First-principles data

compound & symmetry & system & functional & remark & result \\
\hline
the gas-phase silylation SiH3N(CH3)2 + Si2H6 → CH3N(CH3)SiH2SiH3 + SiH4 & - & - & transition-state theory with Eckart tunneling on PW6B95-D3(BJ)//ωB97X-D3(BJ) & not checked against measurements & log10 k at 100 °C (high-pressure limit, k in cm³ molecule⁻¹ s⁻¹) -44.3; log10 k at 200 °C (high-pressure limit, k in cm³ molecule⁻¹ s⁻¹) -38.2; log10 k at 300 °C (high-pressure limit, k in cm³ molecule⁻¹ s⁻¹) -34.2; log10 k at 400 °C (high-pressure limit, k in cm³ molecule⁻¹ s⁻¹) -31.3 \\
interstitial molecular O$_2$ in amorphous indium zinc oxide (In:Zn = 5:1) & - & averaged over void-adjacent sites & HISS & a learned potential made the glass; not checked against measurements, and a related check on crystals missed & U_eff 0.55 eV \\
purple plague (AuAl$_2$) & #225 & r2SCAN-relaxed structure & hybrid DFT (HSE06) & - & Sharvin conductance per unit area through the (001) plane 0.737 ×10¹⁵ S/m²; Sharvin conductance per unit area through the (110) plane 0.717 ×10¹⁵ S/m²; Sharvin conductance per unit area through the (111) plane 0.760 ×10¹⁵ S/m² \\
CH3CH(CH3)C(CH3)CH3 adsorbed on Ru/Si-terminated CsCl-type RuSi(110) & - & - & rev-vdW-DF2 & - & net charge of the adsorbed species by Bader analysis -0.52 e; work function change upon adsorption at one adsorbate per 0.97 nm² -0.86 eV; harmonic ν$_{max}$ of the adsorbate 3037 cm^-1 \\
MoOCl$_2$ on Si-terminated Mo$_5$Si$_3$(110) & - & - & rev-vdW-DF2 & this method missed its lab check on binding energies & harmonic Gibbs free energy of adsorption at 10 Pa and 200 °C -2.47 eV; harmonic Gibbs free energy of adsorption at 10 Pa and 300 °C -2.16 eV; harmonic Gibbs free energy of adsorption at 10 Pa and 400 °C -1.84 eV \\
monolayer MoS2, with one top S in 16 missing & - & etch step NF3(g) → F (on 2 Mo) + NF2 (near the surface, with no covalent bond to it) (NF3 breaking its N-F bond), A$_{cell}$ = 1.40 nm² & HSE06-D3(BJ)//r2SCAN+rVV10 & not checked against measurements; the path was followed in a higher electronic state & relative energy of the product (separated reactants = 0) -1.97 eV \\
CCHCH$_2$CCCHCHC* dissociation into CHCCCH$_2$CHC* and CHC* on Rh(211) & - & - & harmonic transition-state theory on optB88-vdW//rev-vdW-DF2 & the same calculation in rev-vdW-DF2 missed its lab check on barriers & log10 k$_f$(200 °C) in s⁻¹ 0.1; log10 k$_f$(300 °C) in s⁻¹ 2.5; log10 k$_f$(400 °C) in s⁻¹ 4.1; log10 of the reverse rate constant in s⁻¹ at 300 °C, per site at unit coverages -1.4 \\
dissociative ionization of gaseous LuS by electron impact to form Lu⁺ + S + 2 e⁻ & - & - & PBE0-D3(BJ)//ωB97X-D3(BJ) & not checked against measurements & 0 K thermochemical threshold energy 10.81 eV \\
Si0.5Ge0.5(100)-(2×1), with one H on each dimer atom, after adsorbing 2.4 HCl per nm² & - & 1.23 nm² cell & r2SCAN+rVV10 & a rebuilt layer, which a real surface needn't reach; from a provisional projection; one random arrangement of the alloy & mean Cl-Si ICOHP for added chlorine bonded to 1 Si -7.25 eV; ICOBI bond index of the Cl–Si bonds, averaged over added Cl with Si coordination number 1 0.89 \\
wurtzite AlN alloyed with Ca and Ta at 8.33% and 4.17% of the cation sites, respectively & - & zero stress, one Al$_{42}$Ca$_4$Ta$_2$N$_{48}$ special quasirandom structure (SQS) & r2SCAN+rVV10 & - & c-axis longitudinal acoustic velocity with piezoelectric stiffening 9.54 km/s \\
BaAg$_2$As$_2$ & #139 & r2SCAN-relaxed structure & r2SCAN + Boltzmann transport with a constant mean free path & not checked against measurements & three-axis-averaged transverse orbital Δρ/ρ(0) at Bℓ = 100 T nm (ℓ the mean free path) 2.0 %; three-axis-averaged transverse orbital Δρ/ρ(0) at Bℓ = 1000 T nm (ℓ the mean free path) 68 %; longitudinal orbital MR (three-axis average, field × mean free path = 100 T nm) 0.43 %; longitudinal orbital MR (three-axis average, field × mean free path = 1000 T nm) 8.0 % \\
Sc-doped wurtzite AlN with Sc on 25% of cation sites & - & (0001)-oriented film at -3% biaxial strain, single Al$_{36}$Sc$_{12}$N$_{48}$ special quasirandom structure, monodomain & DFT (r2SCAN) & not checked against measurements & stiffness coefficient C11 367 GPa; stiffness coefficient C12 174 GPa; stiffness coefficient C13 134 GPa; stiffness coefficient C33 331 GPa; stiffness coefficient C44 86 GPa \\
[VO$_2$Cl(H$_2$O)$_3$] species in an aqueous medium & - & distorted octahedron, spin multiplicity 1 & B3LYP-D4/C-PCM with no outer waters & - & V–Cl bond length 2.320 Å; vanadium–oxo bond distance 1.610 Å; shortest bond distance between vanadium and an aqua ligand 2.108 Å; maximum V–O(water) bond length 2.329 Å \\
amorphous indium gallium zinc oxide with an atomic ratio of In:Ga:Zn = 2:1:3 & - & O atom (bonded to 3 In; to 4 In without the defect; 3.30 Å from the defect) at interstitial H (charge +1; as a hydroxyl; nearest metals Zn at 2.5 Å, In at 2.7 Å, In at 2.7 Å, In at 2.7 Å and Zn at 2.9 Å) & LAK on r2SCAN geometries & such values missed their lab check; a learned potential made the glass; includes a lasting rearrangement of the glass & ¹⁷O quadrupole coupling constant (C_Q) 4.47 MHz \\
fluorinated monoclinic HfO$_2$(-111) surface (18.3 F/nm²) & - & N atom (bonded to 2 H and C, and to Hf of the surface; donating 2 H bonds to F) of intact adsorbed aniline, θ = 0.76 nm⁻² & HSE06 ΔSCF on r2SCAN+rVV10 geometries & not checked against measurements; the surface is metastable, as it has a lower form; a bond of the surface opens & N 1s photoemission binding-energy shift ΔE$_b$ from the N site bonded to 2 H and C in an isolated aniline molecule 1.71 eV \\
W(CH3C(CH2)(CH3)N)((CH3)3CN) adsorbed on Si-terminated tetragonal WSi2(112) & - & - & rev-vdW-DF2 & this method missed its lab check & energy of formation from W(s), CH$_4$(g), NH$_3$(g) and H$_2$(g) 3.90 eV \\
amorphous Si3N4 with 4.3 NH2 and 4.3 NH per nm² & - & reaction N-H* + HfCl4 → N-HfCl3* + HCl at a full inhibitor layer of hexafluoroacetylacetone (enol) (bound by Hhfac + NH2* → C5HO2F6* + NH3; 1.7 per nm²), less one molecule per cell,, 1.16 nm² cell & rev-vdW-DF2//r2SCAN+rVV10 & not checked against measurements; an unconfirmed saddle; its edge-sharing tetrahedra may be unusually reactive; one patch of a glass that a learned potential made; the slab has a lower form & apparent barrier (transition state vs. separated reactants) -0.27 eV; surface reaction barrier starting from the adsorbed state 1.28 eV; inhibitor-induced shift in transition-state energy (inhibited minus uninhibited surface, each at its best site) 0.80 eV \\
a 4-atom Co cluster on α-cristobalite SiO2(101) with 4.9 Si-CH3 per nm² & - & lowest form found, unreacted with the surface & HSE06+D3(BJ)//r2SCAN+rVV10 & the same calculation in r2SCAN+rVV10 missed its lab check; rests on an intact structure that is metastable against reacting with the surface & E$_{bind}$ per atom, free-atom reference (positive = stable) 1.29 eV; dissociation energy into adsorbed 2-atom and 2-atom clusters 1.06 eV \\
[Ru(C$_4$H$_4$O$_5$)(H$_2$O)$_4$]+ (solvent: water) & - & octahedral, doublet, ligand bound by 1 alcohol O and 1 carboxyl O, protonated at carboxyl O; ligand, in any protonation state: L-malate & ωB97M-V/SMD//B3LYP-D4 with no outer waters & - & HOMO energy level (E$_{HOMO}$) -9.138 eV; LUMO level (possibly a diffuse orbital) -0.575 eV; continuum solvation energy -418.8 kJ/mol; dipole moment (origin at the center of mass) 18.42 D \\
Rh(111)/Pca2_1-Hf$_{0.5}$Zr$_{0.5}$O$_2$(111)/Rh(111) junction in short circuit & - & 6 cation planes thick, ordered alloy, fcc Rh strained to fit the film, abrupt single-domain model, polarization counted from cubic fluorite, polarized from bottom to top, with one O vacancy just above cation plane 5 from the bottom (by its place in the cubic fluorite), on a site that is threefold in the bulk, one per 45 Å², neutral cell & PBEsol on r2SCAN+rVV10 geometries & not checked against measurements; the defect is spread over several sites & ΔE$_{vac}$ (ref. O$_2$, 0 K, uncorrected) 4.60 eV \\
silver film strained to the in-plane lattice constant of bare TiC(100) & - & 1-ML overlayer & r2SCAN+rVV10 & - & workfunction 5.01 eV; minimum interatomic distance between the first monolayer and substrate C 2.26 Å; Bader atomic charge averaged over the first layer -0.03 e; size of the outermost atomic layer's Hirshfeld spin moment, per atom 0.00 μB; d-band center of the top layer relative to the Fermi level -4.10 eV \\
[Cd(H$_2$O)$_7$]²⁺ + C$_3$H$_3$N$_2$⁻ = [Cd(C$_3$H$_4$N$_2$)(OH)(H$_2$O)$_4$]⁺ + 2 H$_2$O (aqueous) & - & ligand, in any protonation state: imidazole & DLPNO-CCSD(T)/CBS//B3LYP-D4 plus ωB97M-V/SMD solvation with no outer waters & the same calculation in ωB97M-V/SMD missed its lab check; the method's mean absolute error on like measurements is 9.5 log units & log10 of the complex formation constant at 25 °C 12.6 \\
anatase cell of 8 TiO$_2$ units with boron replacing 1 of the titanium atoms and 1 H in the interstices & - & lowest-energy configuration found, relaxed to zero stress, space group P1, parent anatase axes with a ≤ b, single domain at 0 K and constant strain & DFT (LDA) & the same calculation in r2SCAN+rVV10 missed its lab check; the cell is polar, so this may be a frozen ferroelectric's response & smallest eigenvalue of the static dielectric tensor 20.2; principal static dielectric constant ε$_2$ (ε$_1$ ≤ ε$_2$ ≤ ε$_3$) 40.2; largest principal component of the total (electronic + ionic) static dielectric tensor 46.3 \\
Si & - & substitutional Sc, charge 0, spin 1/2, about Cs symmetry, nucleus: Si with 4 Si at 2.32 to 2.36 Å, 2.32 Å from the atom with the most spin & r2SCAN on HSE06 geometries & sensitive to the k-mesh; rough, as it's sensitive to the k-mesh; the isotropic part lacks core polarization & isotropic part of the ²⁹Si hyperfine tensor 1.47 MHz; anisotropic ²⁹Si hyperfine constant b (A∥ = a + 2b) -2.66 MHz \\
interstitial Ru in amorphous In$_2$O$_3$ & - & averaged over the lowest-energy site in each cell & PBEsol on r2SCAN geometries & not checked against measurements; a learned potential made the glass; charge or spin leaves the guest in some cells; inside a band & E(0/-1) - E$_{VBM}$ 2.56 eV \\
vacancy-compensated La-doped Pca2₁ Hf$_{0.5}$Zr$_{0.5}$O$_2$, La on 18.8% of cation sites and vacancies on 4.69% of O sites & - & cell and ions relaxed to zero stress, single Hf$_{13}$Zr$_{13}$La$_6$O$_{61}$ SQS cell, single-domain state, 1 along the long axis, 3 along P measured from the fluorite phase & DFT-PBEsol & not checked against measurements & stiffness coefficient C11 304 GPa; stiffness coefficient C22 325 GPa; stiffness coefficient C33 322 GPa; stiffness coefficient C23 122 GPa; stiffness coefficient C13 111 GPa; stiffness coefficient C12 123 GPa \\
4H-SiC (P63mc) with B on 0.781% of the Si sites (3.8×10²⁰ cm⁻³) & - & periodic array of neutral dopants, site beside 4 C (hexagonal), at the undoped r2SCAN lattice, site symmetry 3m, no spin-orbit coupling & LAK on r2SCAN geometries & the same calculation in HSE06 missed its lab check; another form is close in energy, and other methods may prefer it & optical mass m$_{opt}$ of the pristine host in the rigid-band approximation (RBA) at equivalent hole doping 1.17 m_0; rigid-band unscreened plasma energy of the pristine host at equal hole density 0.666 eV \\
polar o-phase of ZrO$_2$ (Pca2₁) & - & (001) film, +3% biaxial strain, lowest-barrier unconstrained switching path found, 32 f.u. & r2SCAN+rVV10 & not checked against measurements; the path passes a structure below both polar states; its saddle is one of uniform reversal & polarization reversal barrier 10.0 meV per formula unit \\
2H-WSe2 & P63/mmc & Na on W's site, with the pure elements as reservoirs & rev-vdW-DF2 with HSE06 band edges & not checked against measurements & defect formation energy E^f for a mid-gap Fermi level 3.66 eV; most stable charge state with the Fermi level at midgap -1 e \\
wurtzite AlN alloyed with Sr and Ti at 12.5% and 12.5% of the cation sites, respectively & - & zero stress, one Al$_{36}$Sr$_6$Ti$_6$N$_{48}$ special quasirandom structure (SQS) & r2SCAN+rVV10 & - & effective coordination number (ECN) of Al 3.9; average bond length of Al 1.904 Å; effective coordination number (ECN) of Ti 3.9; average bond length of Ti 1.937 Å; effective coordination number (ECN) of Sr 4.2; average bond length of Sr 2.388 Å \\
amorphous SiO$_2$ (OH/Si = 1/6, modeled as Si$_{36}$O$_{75}$H$_6$) & - & reaction Si-OH + NH3 → Si-NH2 + H2O of one molecule with one Si-OH bond, for cleavage of one typical Si–O bond of length 1.61 Å, Si center bound to 4 O, departing O bound to 1 H and 1 Si, Si–O–H angle 123° & r2SCAN+rVV10 & barely checked against measurements; the glass is a bond-switching model; probably about 0.2 eV too low, to judge by coupled cluster on molecules & energy of the activated complex relative to the free gas and the bare glass 1.19 eV; barrier height from the molecule's lowest-energy configuration adjacent to the bond 1.77 eV \\
InGaZnO$_4$ & #10 & complex of Ga-site Si and O-site N, Ga and Zn ordered in rows, charge +1, spin 1/2, on the O site with 2 Ga and 2 Zn at a mean 2.03 Å, about C1 symmetry, nucleus: Zn with 4 O at 1.94 to 1.98 Å, 2.59 Å from the atom with the most spin & hybrid DFT (HSE06) & the isotropic part lacks core polarization & ⁶⁷Zn isotropic hyperfine interaction A$_{iso}$ -14.1 MHz; ⁶⁷Zn anisotropic hyperfine constant b (A∥ = a + 2b) 1.54 MHz \\